First-principles data

Crystal	Space group	Case	Functional	Remark	Surface energy σ [J/m2]
Mg$_{3}$SSe$_{2}$ (11$\bar{2}$0)	P3m1, trigonal	6.2 Å slab	GGA-PBE	-	0.49
AlAs$_{2}$Ga$_{2}$P (100)	I$\bar{4}$m2, tetragonal	5.9 Å slab	PET-OMat-S (machine-learned potential)	-	0.70
C$_{3}$HfTa$_{2}$ (001)	I4/mmm, tetragonal	13.5 Å slab	GGA-PBEsol	-	1.87
CGe$_{3}$PbSi$_{3}$ (010)	Cm, monoclinic	11.5 Å slab	DFT-LDA	doubtful: it includes the strain energy of another functional's geometry	0.89
hafnium germanate (100)	Cmmm, orthorhombic	16.5 Å slab	BLYP	doubtful: it includes the strain energy of another functional's geometry	0.69
N$_{2}$NbTi (11$\bar{2}$0)	P$\bar{6}$m2, hexagonal	4.4 Å slab	SevenNet-0 (machine-learned potential)	-	2.40
AlTh$_{2}$ (101)	I4/mcm, tetragonal	13.5 Å slab	PET-MAD-S 1.6 (machine-learned potential)	-	1.26
AgCuPtZn (110)	Pmm2, orthorhombic	4.5 Å slab	r²SCAN+D3(BJ)-ATM+SOC	doubtful: it includes the strain energy of another functional's geometry	1.39
CuTa (11$\bar{2}$0)	R$\bar{3}$m, rhombohedral	7.0 Å slab	WC	doubtful: it includes the strain energy of another functional's geometry	2.40
CdHg2ZnS4	Cm	(010) surface, 6.2 Å film	GGA-PBE	-	0.27
CoRu$_{3}$ (100)	Imm2, orthorhombic	4.0 Å slab	GGA-PBE	doubtful: it includes the strain energy of another functional's geometry	3.13
scandium sesquiselenide (010)	Pnma, orthorhombic	5.7 Å slab	GGA-PBE	-	0.54